At the PBE0-D3(BJ)//ωB97X-D3(BJ) level, the product complex of the gas-phase ligand exchange Ru(acac)2(CO)2 + AlCl3 → Ru(acac)Cl(CO)2 + Al(acac)Cl2 (singlet; acac: acetylacetonate) (remark: not checked against measurements) shows a ΔH_298 with respect to the isolated reactants of -195.3 kJ/mol. At the PBE0-D3(BJ)//ωB97X-D3(BJ) level, the reactant complex of the gas-phase protolysis Sn(CH3O)Cl3 + CH3OH → Sn(CH3O)2Cl2 + HCl (singlet) (remark: not checked against measurements) shows a ΔH_298 with respect to the isolated reactants of -46.3 kJ/mol. At the ωB97M-V//ωB97X-D3(BJ) (ωB97X-V for some structures) level, an intermediate complex in the ligand exchange MoOF4 + Al(C2H5)3 → MoO(C2H5)F3 + Al(C2H5)2F in the gas phase (singlet, with both the old and the new bonds) (remark: not checked against measurements) shows a ΔH_298 with respect to the isolated reactants of -68.5 kJ/mol. At the PBE0-D3(BJ)//ωB97X-D3(BJ) level, the reactant complex of the gas-phase ligand exchange Ti(N(CH3)2)2Cl2 + Al(CH3)3 → Ti(N(CH3)2)2(CH3)Cl + Al(CH3)2Cl (singlet) (remark: not checked against measurements) shows a ΔH_298 with respect to the isolated reactants of -72.4 kJ/mol. At the PW6B95-D3(BJ)//ωB97X-D3(BJ) level, the reactant complex of the gas-phase abstraction Nb((CH3)3CN)(N(CH3)2)3 + CH3 → Nb((CH3)3CN)(CH3NCH2)(N(CH3)2)2 + CH4 (doublet) (remark: not checked against measurements) shows a ΔH_298 with respect to the isolated reactants of -10.1 kJ/mol. At the ωB97M-V//ωB97X-D3(BJ) level, the product adduct in the gas-phase ligand-exchange reaction of WH(O)2Cl with AlH3 to give WH2(O)2 and AlH2Cl (singlet) (remark: not checked against measurements) shows a ΔH_298 with respect to the isolated reactants of -167.9 kJ/mol. According to r²SCAN-D4//ωB97X-D3(BJ), the reactant complex of the gas-phase ligand exchange PtH(CH3)(cod) + BH3 → PtH2(cod) + BH2CH3 (singlet; cod: 1,5-cyclooctadiene) (remark: not checked against measurements) has a ΔH_298 with respect to the isolated reactants of -126.0 kJ/mol. According to PW6B95-D3(BJ)//ωB97X-D3(BJ), the product complex of the gas-phase ligand exchange Cu(dmap)2 + SiH2I2 → Cu(dmap)I + SiH2IOCH(CH2N(CH3)2)(CH3) (doublet; dmap: 1-dimethylamino-2-propoxide) (remark: not checked against measurements) has a ΔH_298 with respect to the isolated reactants of -162.2 kJ/mol. At the PBE0-D3(BJ)//ωB97X-D3(BJ) level, the intermediate complex on the reactant side of the transition state for the gas-phase insertion PtCl2(CO)2 + SiHCl → Pt(SiHCl2)Cl(CO)2 (singlet) (remark: not checked against measurements) shows a ΔH_298 with respect to the isolated reactants of -64.1 kJ/mol. According to ωB97M-V//ωB97X-D3(BJ), the reactant complex of the gas-phase reaction Ru(cyclo[CHCHCHCHN])(EtCp) + Si(OH)3(Si(OH)3) → Ru(cyclo[CHCHCHCHN])(Si(OH)3) + Si(OH)3(cyclo[C(CH2CH3)CHCHCHCH]) (singlet; second reactant: a molecular model of an oxygen vacancy, which is an Si-Si bond; surface modeled: silica) (remark: not checked against measurements) has a ΔH_298 with respect to the isolated reactants of -53.4 kJ/mol. At the ωB97M-V//ωB97X-D3(BJ) level, the reactant-side complex in the gas-phase protolytic ligand exchange IrCl(CO)3 + (CH3)3CNH2 → Ir((CH3)3CNH)(CO)3 + HCl (singlet) (remark: not checked against measurements) shows a ΔH_298 with respect to the isolated reactants of -35.2 kJ/mol. At the PBE0-D3(BJ)//ωB97X-D3(BJ) level, the pre-reactive complex for the protonolysis reaction Sn(OH)Cl + H2O → Sn(OH)2 + HCl in the gas phase (singlet) (remark: not checked against measurements) shows a ΔH_298 with respect to the isolated reactants of -52.8 kJ/mol. According to r²SCAN-D4//ωB97X-D3(BJ), the product-side complex in the gas-phase protolytic ligand exchange MoHCl3 + H2 → MoH2Cl2 + HCl (triplet) (remark: not checked against measurements) has a ΔH_298 with respect to the isolated reactants of 115.9 kJ/mol. According to PW6B95-D3(BJ)//ωB97X-D3(BJ), the gas-phase Ir(acac)(CO)···PH3 adduct preceding oxidative addition to IrH(acac)(PH2)(CO) (singlet; acac: acetylacetonate) (remark: not checked against measurements) has a ΔH_298 with respect to the isolated reactants of -241.8 kJ/mol. According to PBE0-D3(BJ)//ωB97X-D3(BJ), the product complex of the gas-phase ligand exchange WBr5 + Al(CH3)2Cl → WBr4Cl + Al(CH3)2Br (doublet) (remark: not checked against measurements; strong spin-orbit coupling is left out) has a ΔH_298 with respect to the isolated reactants of -99.1 kJ/mol. According to PBE0-D3(BJ)//ωB97X-D3(BJ), the product complex of the gas-phase protolysis Ir(EtCp)(CO)2 + HI → IrI(CO)2 + EtCpH (singlet; EtCpH: 1-ethylcyclopentadiene) (remark: not checked against measurements) has a ΔH_298 with respect to the isolated reactants of -64.1 kJ/mol. According to ωB97M-V//ωB97X-D3(BJ), the pre-reactive complex for the protonolysis reaction AlCl3 + CH3CH2OH → Al(CH3CH2O)Cl2 + HCl in the gas phase (singlet) (remark: not checked against measurements) has a ΔH_298 with respect to the isolated reactants of -137.6 kJ/mol. According to ωB97M-V//ωB97X-D3(BJ), the reactant complex of the gas-phase oxidative addition RuH2(PF3)3 + NH3 → RuH3(NH2)(PF3)3 (singlet) (remark: not checked against measurements) has a ΔH_298 with respect to the isolated reactants of -136.0 kJ/mol. According to PW6B95-D3(BJ)//ωB97X-D3(BJ), the intermediate complex on the reactant side of the transition state for the gas-phase insertion ReCl5 + SiH2 → Re(SiH2Cl)Cl4 (triplet) (remark: not checked against measurements; strong spin-orbit coupling is left out) has a ΔH_298 with respect to the isolated reactants of -129.7 kJ/mol. According to PW6B95-D3(BJ)//ωB97X-D3(BJ), the product complex of the gas-phase protolysis Rh(MeCp)(chd) + CH3SH → Rh(CH3S)(chd) + MeCpH (singlet; MeCpH: 1-methylcyclopentadiene, chd: 1,3-cyclohexadiene) (remark: not checked against measurements) has a ΔH_298 with respect to the isolated reactants of 27.2 kJ/mol. At the ωB97M-V//ωB97X-D3(BJ) level, the reactant complex of the gas-phase protolysis Ta(NH2)F4 + NH3 → Ta(NH2)2F3 + HF (singlet) (remark: not checked against measurements) shows a ΔH_298 with respect to the isolated reactants of -101.0 kJ/mol. According to PBE0-D3(BJ)//ωB97X-D3(BJ), the reactant complex of the gas-phase protolysis W(NH2)2F4 + NH3 → W(NH2)3F3 + HF (singlet) (remark: not checked against measurements) has a ΔH_298 with respect to the isolated reactants of -55.1 kJ/mol. According to r²SCAN-D4//ωB97X-D3(BJ), the product complex of the gas-phase ligand exchange Pt(CH3)2(cod) + AlI3 → Pt(CH3)(cod)I + Al(CH3)I2 (singlet; cod: 1,5-cyclooctadiene) (remark: not checked against measurements) has a ΔH_298 with respect to the isolated reactants of -94.7 kJ/mol. At the PW6B95-D3(BJ)//ωB97X-D3(BJ) level, the product complex of the gas-phase ligand exchange NbCl5 + In(CH3)3 → Nb(CH3)Cl4 + In(CH3)2Cl (singlet) (remark: not checked against measurements) shows a ΔH_298 with respect to the isolated reactants of -117.8 kJ/mol.